PBEsol run on AgBeCuGeS4 (space group I-4) finished: formation energy = -0.46 eV per atom
r2SCAN run on Cu3S4Sc (space group Cmmm) finished: formation energy = -0.75 eV per atom
PBEsol run on Pb3SeSn2Te4 (space group R3m) finished: formation energy = -0.37 eV per atom
PET-OMat-S (machine-learned potential) run on Mo2NiRh (space group Pmm2) finished: formation energy = -0.10 eV per atom
HSE06 run on CuNb3 (space group Pm-3n) (remark: doubtful: it includes the strain energy of another functional's geometry) finished: formation energy = 0.11 eV per atom
PBEsol run on MgHg2SSe2 (space group P3m1) finished: formation energy = -0.46 eV per atom
SevenNet-0 (machine-learned potential) run on CsKAgAs (space group Ama2) finished: formation energy = -0.40 eV per atom
vdW-DF3-opt1 run on Ca2SSe2Sr (space group Immm) finished: formation energy = -2.20 eV per atom
HSE06 run on ZnLaYAl (space group F-43m) finished: formation energy = -0.43 eV per atom
PBEsol run on BiIn2LaO6 (space group Imm2) finished: formation energy = -1.95 eV per atom
PBEsol run on Ag2InLaZn (space group Cmcm) finished: formation energy = -0.27 eV per atom
HSE06 run on Al2CaCu4Hf (space group P-6m2) finished: formation energy = -0.26 eV per atom
r2SCAN run on PdSi5V4 (space group P4/mmm) finished: formation energy = -0.19 eV per atom
TM run on AlLaMgPd2 (space group I-4m2) finished: formation energy = -0.62 eV per atom
r²SCAN+D3(BJ)-ATM run on Br6K3La (space group C2/m) (remark: doubtful: it includes the strain energy of another functional's geometry) finished: formation energy = -2.25 eV per atom
r2SCAN run on MoSiTa (space group Ima2) finished: formation energy = -0.47 eV per atom
r2SCAN run on hafnium orthosilicate (space group P4/nbm) finished: formation energy = -3.31 eV per atom; vs observed: HfSiO4 (hafnon (zircon structure), I41/amd): formation enthalpy -2050.6 kJ/mol (298 K, drop solution calorimetry)
RPA@r²SCAN run on ordered MgTe0.5Se0.5 (space group P4/mmm), 1 + 1 superlattice finished: formation energy = -1.23 eV per atom
r²SCAN+rVV10 run on silicon monoselenide (space group Cmc21) finished: formation energy = -0.33 eV per atom
PET-MAD-S 1.6 (machine-learned potential) run on CdIn2LaZn (space group I-4m2) finished: formation energy = -0.40 eV per atom
r2SCAN run on Hf2NSc (space group Cmmm) finished: formation energy = -0.98 eV per atom
PBEsol run on C4Ge2PbSn5 (space group P1) finished: formation energy = 0.75 eV per atom
PBEsol run on BGa2N2P (space group Imm2) finished: formation energy = -0.49 eV per atom
MS1 run on PbO2 (space group Pnnm) finished: formation energy = -0.83 eV per atom; vs observed: PbO2 (P42/mnm): formation enthalpy -276.65 kJ/mol (298 K)